First-principles data

When Ba3OTe2 (P4/nmm) is calculated with HSE06, the calculated band gap Eg is 1.34 eV.
When Fe5Si (P-3m1) is calculated with r²SCAN+rVV10 (remark: 44% if the elements aren't told apart), the fraction of the Wulff shape covered by the predominant {hkl} family is 22 %.
When CrLi4O5 (C2/c) is calculated with r²SCAN+rVV10, the volume is 9.3 Å³ per atom.
When MoNb3 (Fm-3m) is calculated with r2SCAN, the volume is 17.3 Å³ per atom.